CoPd3Al6 in P3m1 | r2SCAN | elastic constant C<sub>11</sub> 234 GPa | elastic constant C<sub>12</sub> 99.2 GPa | elastic constant C<sub>13</sub> 88.3 GPa | elastic constant C<sub>33</sub> 274 GPa | elastic constant C<sub>44</sub> 75.6 GPa | elastic constant C<sub>14</sub> 6.4 GPa
Ge3Te4 in C2/m | r²SCAN+rVV10 | elastic constant C<sub>46</sub> 1.0 GPa
HgIn2Te2 in P21/m | r²SCAN+rVV10 (remark: elastically unstable) | elastic constant C<sub>44</sub> -1.7 GPa | elastic constant C<sub>55</sub> 5.9 GPa | elastic constant C<sub>66</sub> 7.5 GPa | elastic constant C<sub>15</sub> -0.7 GPa | elastic constant C<sub>25</sub> 0.1 GPa | elastic constant C<sub>35</sub> -5.4 GPa
La<sub>4</sub>Zr<sub>3</sub>O<sub>12</sub> in P-1, triclinic | r2SCAN | elastic constant C<sub>44</sub> 67.3 GPa | elastic constant C<sub>55</sub> 56.3 GPa | elastic constant C<sub>66</sub> 68.8 GPa | elastic constant C<sub>14</sub> -5.2 GPa | elastic constant C<sub>15</sub> 7.8 GPa | elastic constant C<sub>16</sub> -11.3 GPa